Simulation summary

Compound  Symmetry  System  Theory  Remark  ΔE$_f$ [eV]
BaNd2Mn2O7  I4/mmm  neutral Ba vacancy, Ba-rich  r2SCAN+U  -  5.72
Zn$_{16}$Nb  Cmcm, no. 63  neutral missing Nb atom (v$_\text{Nb}$), Nb-rich  r2SCAN meta-GGA  -  1.95
ThMn12-type titanium beryllide  -  neutral missing Ti atom (v$_\text{Ti}$), Ti-rich  r2SCAN meta-GGA  -  4.46
Cd$_2$OS  I$\bar{4}$2d, no. 122  neutral missing Cd atom (v$_\text{Cd}$), Cd-rich  r2SCAN meta-GGA  -  3.87
V2O3  Iba2  neutral O vacancy, site 8c at 0.09 0.11 0.15, O-rich  r2SCAN+U  -  5.67
Zn$_2$SnO$_4$ (zinc orthostannate)  Cmmm, no. 65  neutral missing O atom (v$_\text{O}$), site 4j at 0 0.28 0.5, O-rich  r2SCAN meta-GGA  Another defect let the crystal relax to a form that is 15 meV per atom lower, so the crystal is unstable at 0 K, and these numbers are for the undistorted form  3.88
Ag2Cr2TiSe6  P-31m  neutral Cr vacancy, Cr-rich  r2SCAN meta-GGA  -  2.83
YVO$_8$Se$_2$  Aem2, no. 39  neutral missing O atom (Va$_\text{O}$), site 4c at 0.47 0.25 0.47, O-rich  r2SCAN meta-GGA  Another defect let the crystal relax to a form that is 11 meV per atom lower, so the crystal is unstable at 0 K, and these numbers are for the undistorted form  1.52